Calculated properties

formula; symmetry; case; functional; remark; result
glassy Si₄O₅N₂; -; one Xe atom, lowest-energy site in one cell, centered 3.17 Å from the nearest atom of the pristine glass, shortest contact Xe–O 3.25 Å; r2SCAN+rVV10; "not checked against measurements; a learned potential made the glass"; "solution energy (relative to the free gas, negative if bound) -0.19 eV; change in zero-point energy on dissolution 0.01 eV"
cubic Ni₃Al; #221; one B atom captured by the Al monovacancy, B coordinated by 8 Ni, vacancy formation energy included, referenced to α-rhombohedral B and elemental Al; r2SCAN+rVV10 on rescaled r2SCAN geometries; "not checked against measurements; run without spin, though r2SCAN would give the crystal moments"; energy of solution ΔE_sol (ZPE not included) 2.49 eV
amorphous SiOCN with 11% H (modelled as Si40O40N18C10H14); -; one NO molecule, at one cell's lowest site, centred 2.84 Å from the nearest atom of the undisturbed glass, closest contact O to H 2.57 Å; r2SCAN on r2SCAN+rVV10 geometries; "not checked against measurements; the glass is a bond-switching model; the search can miss sites where the gas takes an electron or reacts"; solution energy (relative to the free gas, negative if bound) -0.15 eV
amorphous SiO₂ with one OH group per six Si atoms (Si₃₆O₇₅H₆ model); -; one Ar atom, lowest-energy site in one cell, centered 3.19 Å from the nearest atom of the pristine glass, shortest contact Ar–O 3.23 Å; r2SCAN+rVV10; "not checked against measurements; the glass is a bond-switching model"; "solution energy (relative to the free gas, negative if bound) -0.25 eV; change in zero-point energy on dissolution 0.01 eV"
cubic WN; #221; Tiᵢ; PBEsol on r2SCAN geometries; not checked against measurements; heat of solution of Ti from bulk titanium -2.82 eV
glassy SiO₂; -; one H2O molecule, lowest-energy site in one cell, centered 2.82 Å from the nearest atom of the pristine glass, shortest contact H–O 2.39 Å; r2SCAN on r2SCAN+rVV10 geometries; "not checked against measurements; a learned potential made the glass"; solution energy (relative to the free gas, negative if bound) -0.35 eV
amorphous AlN with one added La atom; -; q = +3, midgap Fermi level, mean over the most stable site in each supercell; PBEsol on r2SCAN geometries; "not checked against measurements; a learned potential made the glass; the glass settled further in some cells"; "formation energy with μ_La = E(bulk La) -0.20 eV; solution energy relative to a free La atom -4.95 eV"
a-C:H with 36 at.% H (modeled as C₉₆H₅₄); -; one CH4 molecule, guest in the most stable position of one cell, its centre 2.32 Å from the nearest atom of the empty glass, nearest guest–host pair H–H at 1.84 Å; PBE0-D3(BJ) on r2SCAN+rVV10 geometries; "not checked against measurements; the glass is a bond-switching model"; solution energy (relative to the free gas, negative if bound) 0.37 eV